First-principles data

Crystal	System	Theory	Remark	Result
amorphous SiO2 with a methylated surface, used as a model of SiOCH, having 2.8 Si-CH3 and 1.4 OH per square nanometer	reaction OH* + Hthd → thd* + H2O (Hthd = 2,2,6,6-tetramethyl-3,5-heptanedione (enol)), supercell area 1.45 nm², p_gas = 10 Pa	transition-state theory on HSE06-D3(BJ)//r²SCAN+rVV10	r2SCAN+rVV10 missed its lab check on sticking probabilities; a higher saddle may lie on the way; one patch of a glass that a learned potential made; the slab may have a lower form	Arrhenius activation energy referenced to the adsorbed state at 250 °C 2.05 eV; common logarithm of the forward reaction rate coefficient (per second, from the adsorbed state) at 250 °C -8.0; log10 of the fraction of impinging molecules that react at 250 °C -16.7
AlCl3 adsorbed on Al-terminated γ-TiAl(110)	-	rev-vdW-DF2	-	vibrational zero-point energy change accompanying adsorption 0.01 eV; q_Bader(ads) -1.23 e; Δφ on adsorption at 1.37 nm² per adsorbate 0.65 eV; harmonic ν_max of the adsorbate 443 cm^-1
H-covered Si(001)-2×1, strained by +3.0% in its plane	reaction Si3H8(g) + H* → SiH3* + Si2H6(g) (exchange with a surface group; the molecule's Si atom gives one of its own H atoms to the leaving group, and takes the surface's) at a surface Si atom, 2.51 nm² cell	transition-state theory on rev-vdW-DF2//r²SCAN+rVV10	not checked against measurements	log10 of the number of barrier crossings per second per free site from the gas at 1 Torr, 400 °C -9.0; log10 of the number of barrier crossings per second per free site from the gas at 1 Torr, 600 °C -6.7; log10 of the number of barrier crossings per second per free site from the gas at 1 Torr, 800 °C -5.1; log10 of the number of barrier crossings per second per free site from the gas at 1 Torr, 1000 °C -4.1; common logarithm of the rate constant in s⁻¹ for the adsorbed reactant to cross the barrier at 400 °C -0.4; common logarithm of the rate constant in s⁻¹ for the adsorbed reactant to cross the barrier at 600 °C 2.6
F interstitial segregant at the (112)[1-10] symmetrical tilt grain boundary in C11b-type WSi2	1 solute atom per 0.82 nm²	DFT (PBEsol)	not checked against measurements	lowest segregation energy relative to an interstitial site in bulk WSi2 (negative = favored) -3.29 eV